First-principles data

Q: What does transition-state theory on rev-vdW-DF2//r²SCAN+rVV10 give for the reaction [C2H6N]* + MoO2Cl2 → Cl* + [C2H6N]MoO2Cl at a full inhibitor layer of (dimethylamino)trimethylsilane (bound by SiMe3(NMe2) + F* → C2H6N* + SiC3H9F; 2.5 per nm²), less one molecule per cell, on amorphous HfO2 with 6.7 F per nm² (1.19 nm² cell, gas at 10 Pa) (remark: not checked against measurements; one patch of a glass that a learned potential made; the slab has a lower form; with estimated vibrations)?
A: The log10 of the rate constant of the reaction from the adsorbed state in s⁻¹ (400 °C) is -3.0.